r2SCAN gives an O atom (bonded to 2 In and 2 Ga; to 1 In and 2 Ga without the defect; 2.98 Å from the defect) at an O vacancy (charge 0; the missing O was bonded to 3 In; nearest metals In at 1.7 Å, In at 2.0 Å, In at 2.2 Å, In at 3.2 Å and In at 3.3 Å) in amorphous In-Ga oxide (In:Ga = 2:1) (remark: such values missed their lab check; a learned potential made the glass) a C_Q (e²qQ/h) of ¹⁷O of 4.70 MHz and an EFG asymmetry parameter η of 0.28.
rev-vdW-DF2//r2SCAN+rVV10 predicts that the reaction O-H* + O-Zn(OH)* → (O)2Zn* + H2O (condensation; following O-H* + ZnMe2 → O-ZnMe* + CH4 and then O-ZnMe* + H2O → O-Zn(OH)* + CH4; the grafted Zn is bonded to one O and two OH of the surface) on hydroxylated α-phase Al$_{2}$O$_{3}$(0001) at 15.3 bridging OH per nm² (1.37 nm² cell) (remark: not checked against measurements) has an activation energy of 1.00 eV and a backward activation energy from the adsorbed product complex of 0.10 eV.
rev-vdW-DF2//r2SCAN+rVV10 predicts that originally adsorbate-free Si(111) in the (2×2) adatom/rest-atom reconstruction, with 1.3 Cl nm⁻² added by adsorption (1.53 nm² cell) (remark: r2SCAN+rVV10 missed its lab check on level shifts) has a change in vacuum level on surface modification, aligned to the potential in the slab interior of 0.18 eV.
r2SCAN with a full core hole gives an O atom (neighbours Ga at 1.86 Å (which has 3 O), In at 2.12 Å (5 O), In at 2.19 Å (5 O); 3.13 Å from the defect) at an O vacancy (charge 0; the missing O was bonded to 1 In, 1 Ga and 2 Zn; nearest metals Ga at 1.5 Å, In at 1.9 Å, Zn at 2.4 Å, Zn at 2.5 Å and Zn at 3.6 Å) in low-density amorphous InGaZnO$_{4}$ (5.24 g/cm³) (1 eV broadening, energy scale calibrated to ZnO's measured peak) (remark: not checked against measurements; a learned potential made the glass) a σ$_{peak}$ (O K-edge absorption, 1st of 3 peaks) of 0.86 Mb, a cross section at the 2nd of 3 maxima in the O K-edge NEXAFS of 0.65 Mb and an O K-edge XANES peak cross-section (peak 3 of 3) of 0.67 Mb.
r2SCAN+rVV10 gives the reaction Si-O + H2 → Si-H + H-O of one molecule with one Si-O bond in a-Al$_{2}$SiO$_{5}$ (at one 1.57 Å bond picked for a low transition state, with the attacked Si bonded to 4 O, and the leaving O to 1 Si and 1 Al at an angle of 147° to the bond, at the transition state) (remark: a learned potential made the glass; other bonds change too; the highest of 2 saddles; the attacked bond doesn't fully break) an attacked-Si Bader charge of 3.15 e, a Bader charge q(O) of the leaving atom of -1.54 e, a QTAIM charge of the molecule's attacking H atom of -0.68 e and a net Bader charge on the transferring H of 0.67 e.
HSE06 predicts that the $\mathrm{C_{O}}$–$\mathrm{F_{O}}$ complex in monoclinic ZrO$_{2}$ (charge 0, spin 1/2, on the O site with 4 Zr at a mean 2.21 Å and the O site with 3 Zr at a mean 2.09 Å, about C1 symmetry, nucleus: Zr with 6 O at 2.08 to 2.26 Å and 1 C at 2.27 Å, 2.27 Å from the atom with the most spin) (remark: this charge is never the stable one) has a ⁹¹Zr nuclear quadrupole coupling constant (NQCC) of -22.9 MHz, an EFG asymmetry parameter η of 0.56, a N↑ − N↓ in the atom's Voronoi cell of 0.033 electrons, a s contribution to the site's PAW-sphere spin magnetisation of 0.007 electrons, a local p-channel spin population (PAW-sphere projection) of 0.004 electrons and an integrated d spin density inside the atomic PAW sphere of 0.016 electrons.
PBEsol ΔSCF on r2SCAN geometries gives an added F atom (bonded to 1 Ti at 2.10 Å and 2 Zr at 2.24 to 2.29 Å; 1.9 Å into the amorphous ZrO2 from the electrode's outer plane) at F on O's site (1.9 Å into the amorphous ZrO2 from the electrode's outer plane) in a stack of TiN(001)/a-ZrO$_{2}$/TiN(001) stack with 5.2 extra O atoms per nm² (remark: atoms' shifts narrowly missed their lab check; one small model of the interface; the oxide's binding energies are probably too high) a F 1s BE (vs. E$_{F}$, calibrated to one measured line) of 685.60 eV.
rev-vdW-DF2 predicts that *HCOOH → *COOH + *H on N(CH$_{3}$)$_{2}$*-precovered Mo(110), 2.7 N(CH$_{3}$)$_{2}$* nm⁻² (1.12 nm² cell) (remark: not checked against measurements) has a reaction energy for separately adsorbed reactants and products of -0.68 eV.
HSE06 gives the point defect $\mathrm{Ru_{i}}$ in alpha-SnO (P4/nmm) (with the pure elements as reservoirs) (remark: an unsure finite-size correction; a lower state may be missing; a hybrid suits this metal reservoir poorly; not checked against measurements) an energetically most favorable charge state, Fermi level halfway between VBM and CBM of 2 e.
HSE06 on r2SCAN geometries predicts that a Ga atom (with a share of the trapped electrons; neighbours O at 1.87, 1.91 and 1.97 Å; nearest metal Ga at 2.40 Å; 1.56 Å from the defect) at an O vacancy holding one H (charge -1; as H on metal; the missing O was bonded to 3 Ga; nearest metals Ga at 1.6 Å, Ga at 1.7 Å, Ga at 2.1 Å, Ga at 3.2 Å and Ga at 3.6 Å) in amorphous Ga-Zn oxide (Ga:Zn = 5:1) (remark: such values missed their lab check; a learned potential made the glass; metals trap two of the electrons) has a NQCC C_Q for Ga-71 of -33.0 MHz and an EFG asymmetry parameter η of 0.71.
HSE06 predicts that O interstitial near the amorphous SiO$_{2}$/amorphous InGaZnO$_{4}$ interface (1.8 Å into the amorphous SiO2 from interface 1, bonded to 2 Si at charge +2, bonded to 2 Si at charge -2) (remark: one site in one model; a metastable level; this method missed its lab check; includes rebonding) has a mass-weighted displacement ΔQ between charge states 0 and -1 of 9.7 amu^½ Å.
harmonic transition-state theory on RPBE//rev-vdW-DF2 gives Ni(CH$_{2}$CHCH$_{2}$)$_{2}$* → Ni(CH$_{2}$CHCH$_{2}$)(CH$_{2}$CHCH)* + H* on Ni/Si-terminated NiSi(111) with 2.6 preadsorbed N(CH$_{3}$)$_{2}$ per nm² (1.16 nm² cell) (remark: the layer rearranges into a higher form than its reference, and a lower one may exist; any barrier to entering the layer is left out; may be too fast, as any rise to the separated fragments isn't counted) a log10 of the probability of reaction per impinging gas molecule at 300 °C, provided the layer does not block it of -19.8.
PBE0-D3(BJ)/SMD//B3LYP-D4 predicts that Ge–Ge oxidation by H$_{2}$O$_{2}$(aq) in the Ge(GeH$_{3}$)$_{3}$-GeH$_{3}$ cluster model of Ge (3 further explicit waters, etchant at 1 mol/L, one-step oxidation) (remark: this method missed its lab check; another saddle is lower in this method; ωB97M-V's barriers for Ge and SiGe are far above those from measured etch rates) has a log10 of the Eyring rate constant per bond (s⁻¹) at 25 °C and 1 M etchant of -16.0.
HSE06 predicts that the $\mathrm{Mg_{Hf}}$–$\mathrm{Nb_{Hf}}$ complex in monoclinic HfO$_{2}$ (in its lowest form at each charge) (remark: the pair may not be bound; its two charges lie on unlike sites or axes; not checked against measurements) has a (2−/3−) defect level above the top of the valence band of 5.03 eV, a pressure derivative of the (-2/-3) level position above the valence-band maximum of 27 meV/GPa and a shift per unit pressure of the (-2/-3) trap depth measured from the conduction band edge, E$_{C}$ − E$_{T}$ of -27 meV/GPa.
rev-vdW-DF2 predicts that the band of the Si-O stretch of OH bonded to Si (mixed with the bend of OH bonded to Si; motion of the slab's own bonds; the lower in wavenumber of 2 such; 3 modes per cell) at the reacting site before the step O-H* + SiMe3(NMe2) → O-SiMe3* + HNMe2 on Si$_{0.5}$Ge$_{0.5}$(100) dimer row with OH on Si and H on Ge in every dimer, alternating side to side (1.2 nm² cell) (remark: one random arrangement of the alloy) has an intensity-weighted harmonic frequency ΣI_iω_i/ΣI_i of 776 cm-1.
r2SCAN+rVV10 gives the etch step (*O)2SiF2 + FNO(g) → (*O)SiF3 + *ONO (FNO breaking the Si-O back bond; once the site has reacted with 1 HF) on amorphous SiO2 with 4.1 F per nm² (at the Si that starts bonded to F at 1.56, F at 1.57, O at 1.60 and O at 1.60 Å, whose 1.60 Å bond breaks, 1.45 nm² cell) (remark: one patch of a glass that a learned potential made; one site of one small amorphous model; the surface is metastable, as it has a lower form) a change in outward dipole moment per cell from the initial surface to the adsorbed products of 0.16 e Å.
TASK gives Cl interstitial near the amorphous HfO$_{2}$/amorphous In$_{3}$GaZn$_{2}$O$_{8}$ interface (0.3 Å into the amorphous In3GaZn2O8 from interface 2, bonded to 1 O + 1 Zn at charge +1, bonded to 2 Hf + 1 Zn at charge -1) (remark: one site in one model; shallow levels aren't counted; includes a wider rearrangement of the stack; the defect moves or rebonds away from this site) a most stable defect charge state with the Fermi energy at the amorphous In$_{3}$GaZn$_{2}$O$_{8}$ valence-band edge of 1 e and a thermodynamically stable charge state for E$_{F}$ at the a-In$_{3}$GaZn$_{2}$O$_{8}$ CBM of -1 e.
optB88-vdW//rev-vdW-DF2 gives *SiH$_{4}$ + *F → *SiH$_{3}$ + *HF over Si-terminated HfSi(210) (cell axes b < c < a) (remark: the same calculation in rev-vdW-DF2 missed its lab check) an energy barrier measured from the isolated adsorbed reactants of 1.81 eV.
r2SCAN ΔSCF gives an In atom (with a share of the trapped electrons; neighbours O at 2.18, 2.18 and 2.21 Å; nearest metal Zn at 2.76 Å; 2.22 Å from the defect) at an O vacancy (charge 0; the missing O was bonded to 1 In and 3 Zn; nearest metals Zn at 1.9 Å, In at 2.2 Å, Zn at 2.3 Å, Zn at 2.3 Å and In at 3.3 Å) in amorphous oxide of In and Zn in the atomic ratio 2:1 (remark: not checked against measurements; a learned potential made the glass; includes a lasting rearrangement of the glass) an In 3d XPS binding energy shift vs. the mean over In atoms in the defect-free film of -0.03 eV.
r2SCAN+rVV10 on rescaled rev-vdW-DF2 geometries gives Pd in place of one Ta atom 3.7 Å below the N-terminated ε-TaN(10-11) surface (remark: the same calculation in rev-vdW-DF2 missed its lab check on pure metals; metastable, as a structure with a displaced host atom lies over 1 eV lower) a reaction energy ΔE for host + Pd(s) → Pd-substituted host + Ta(s) of 5.45 eV.
transition-state theory on r2SCAN+rVV10 predicts that an isolated Ir atom adsorbed at the B-type ledge of Au(111) (triangular microfacet geometry) (remark: this method missed its lab check on barriers; the adatom is metastable, as it's lower once it enters or rearranges the surface; functionals disagree on its spin) has a jump rate per path over the step edge to the lower terrace at 25 °C of 940 s⁻¹, a jump rate per path over the step edge to the lower terrace at 100 °C of 70000 s⁻¹, a jump rate per path over the step edge to the lower terrace at 250 °C of 9.6e+06 s⁻¹ and a jump rate per path over the step edge to the lower terrace at 400 °C of 1.5e+08 s⁻¹.
r2SCAN gives a Ga atom (with a share of the trapped electrons; neighbours O at 1.86, 1.97 and 1.97 Å; nearest metal Ga at 2.62 Å; 1.56 Å from the defect) at an O vacancy (charge 0; the missing O was bonded to 3 Ga; nearest metals Ga at 1.6 Å, Ga at 1.7 Å, Ga at 1.8 Å, Ga at 3.2 Å and Ga at 3.4 Å) in amorphous Ga$_{2}$O$_{3}$ (remark: not checked against measurements; a learned potential made the glass; with the core hole its sign may differ) an initial-state contribution to the Ga 1s binding energy shift from the average over Ga atoms in the defect-free film of -0.01 eV and a ΔE$_{B}$(Ga 1s, initial state) with respect to the same site in the defect-free cell of 0.15 eV.
PBEsol (partly with r2SCAN force constants) + T-matrix and Boltzmann transport predicts that the point defect $\mathrm{Ti_{i}}$ in cubic BP (charge +1, 3 unpaired electrons, no free-carrier scattering) (remark: the same calculation in r2SCAN missed its lab check on dopants that give free carriers; leaves out scattering by the defect's spin or reorientation) has a concentration of defects at which the phonon thermal conductivity at room temperature falls by 10% of 3.9e+18 per cm³ and a concentration of defects at which the phonon thermal conductivity at room temperature falls by 50% of 5.2e+19 per cm³.
DD-r2SCAN gives the point defect $\mathrm{N_{O}}$ in rutile SnO$_{2}$ (P4$_{2}$/mnm) (net spin 1 μB at charge +4 and 2 μB at charge +3, in a metastable form at charge +4) (remark: it has rearranged away from the named sites; the same atoms are lower as another defect; one charge is never the lowest (negative U); an unsure charge correction; one vibration describes it poorly; such barriers missed their lab check, and real ones can be far lower) a classical hole capture barrier at charge +3 from the configuration coordinate diagram of 0.39 eV.
optB88-vdW//rev-vdW-DF2 gives the decomposition of WOF$_{4}$* to WF$_{4}$* + O* over silicon-terminated tetragonal WSi$_{2}$(112) with preadsorbed chlorine (6.4 atoms/nm²) (1.24 nm² cell) (remark: the same calculation in rev-vdW-DF2 missed its lab check on clean surfaces' barriers; the layer has a lower arrangement that the search missed; the saddle has no imaginary mode on a rigid slab; the surface itself rearranges; may include a further rebuilding of the surface; it binds differently on the clean surface; the clean surface's value is doubtful) an E$_{TS}$(covered) − E$_{TS}$(clean), both relative to the gas phase of 0.43 eV.
HSE06 gives the $\mathrm{Ga_{In}}$–$\mathrm{Ga_{In}}$ complex in cubic In$_{2}$O$_{3}$ (in its lowest form at each charge) (remark: the pair may not be bound; the supercell may bias an open shell's anisotropy; not checked against measurements) a defect level E(+1/0) − E$_{v}$, hydrostatic strain with ΔV/V₀ = -1.5% of 0.506 eV, a defect level E(+1/0) − E$_{v}$, hydrostatic strain with ΔV/V₀ = +1.5% of 0.591 eV, a thermodynamic transition level +1/0 above the valence band edge for -2% biaxial strain on (001), in the most stable defect orientation of 0.526 eV, a thermodynamic transition level +1/0 above the valence band edge for +2% biaxial strain on (001), in the most stable defect orientation of 0.607 eV, a CTL (+1/0) from the valence band edge at -1% strain, [110] uniaxial loading, most favourable orientation of 0.538 eV and a CTL (+1/0) from the valence band edge at +1% strain, [110] uniaxial loading, most favourable orientation of 0.541 eV.
r2SCAN predicts that the $\mathrm{B_{Si}}$–$\mathrm{Mg_{Si}}$ complex in 4H-SiC (P6$_{3}$mc) (on the quasi-cubic site of Si and the quasi-cubic site of Si, net spin 3 μB at charge 0 and 2 μB at charge -1, in a metastable form at charge -1) (remark: the spin is unsure; such values missed their lab check) has a Franck–Condon energy E$_{FC}$ in final charge state 0, from the ground-state geometry of initial charge state -1 of 0.20 eV, a Huang–Rhys factor for lattice relaxation after the charge-state change -1 → 0, evaluated in charge state 0 of 2.9, an effective vibrational energy ħΩ of the charge 0 state along the 0/-1 configuration coordinate of 53 meV, a Franck–Condon energy E$_{FC}$ in final charge state -1, from the ground-state geometry of initial charge state 0 of 0.21 eV, a Huang–Rhys factor for lattice relaxation after the charge-state change 0 → -1, evaluated in charge state -1 of 2.7 and an effective vibrational energy ħΩ of the charge -1 state along the 0/-1 configuration coordinate of 60 meV.
transition-state theory on r2SCAN+rVV10 gives a single Al adatom on TiN(111), with a full layer of F in the places of the next N (remark: this method missed its lab check on barriers; the adatom is metastable, as it's lower once it enters or rearranges the surface; an idealized termination; only a scale, as the barrier is under 3 kT) a rate constant k$_{hop}$(100 °C) per path, easiest direction of 1.8e+11 s⁻¹, a rate constant k$_{hop}$(250 °C) per path, easiest direction of 4.1e+11 s⁻¹ and a rate constant k$_{hop}$(400 °C) per path, easiest direction of 6.5e+11 s⁻¹.
ωB97M-V//ωB97X-D3(BJ) predicts that the reactant complex of the gas-phase oxidative addition Ir(hfac)(CO) + HI → IrH(hfac)I(CO) (singlet; hfac: hexafluoroacetylacetonate) (remark: not checked against measurements) has an enthalpy relative to the separated reactants at 298 K of -131.3 kJ mol⁻¹.
r2SCAN+rVV10 predicts that polar orthorhombic (Pca21) Hf0.5Zr0.5O2 with Al on 6.25% of the cation sites and Cl on 3.12% of the anion sites (stress-free, one quasi-random Hf15Zr15Al2O62Cl2 cell, lowest unconstrained path found for polarization reversal in 32 formula units) has a volume per cation at the transition state of 34.26 Å³ and a calculated energy gap (at the transition state) of 4.60 eV.
rev-vdW-DF2 gives an ordered monolayer of the thiol C6H6S (R-SH → RS* + H*, R = phenyl, H* on a surface anion) on bare MgO(100) (4.55 molecules per nm², 2 per cell) (remark: this kind of calculation missed its lab check; such tilts were far too large; protons moved, so the layer isn't quite the equation's product) an average chain tilt angle with respect to the surface normal of 40 degrees.
dielectric-dependent r2SCAN hybrid on r2SCAN geometries gives interstitial lithium at the 30° Shockley partial with an arsenic core in GaAs (F$\bar{4}$3m) (Burgers vector 1/6⟨112⟩, line along ⟨110⟩, glide plane (111), core structure: glide set, with its core atoms paired along the line, one defect per 16.0 Å of line) (remark: the same calculation in r2SCAN missed its lab check in Si; includes the potential of a charged line, which depends on the cell) a segregation energy from the bulk (charge state +1) to the dislocation core (charge state -1), Fermi level at mid-gap, sign chosen so that positive means attraction of 0.61 eV.